| formula | case | theory | remark | log10 of the barrier-crossing rate constant in s⁻¹ at 25 °C | log10 of the barrier-crossing rate constant in s⁻¹ at 250 °C | log10 of the barrier-crossing rate constant in s⁻¹ at 600 °C |
|---|---|---|---|---|---|---|
| Si(100)-(2×1), with one F on each dimer atom | etch step (*Si)SiF3 + *Si-F → *Si + *Si + SiF4(g) (SiF4 leaving, with a neighbour's F; once the site has reacted with 2 F2), 1.18 nm² cell | transition-state theory on HSE06-D3(BJ)//r2SCAN+rVV10 | r2SCAN+rVV10 missed its lab check on barriers | -11.1 | -0.5 | 5.1 |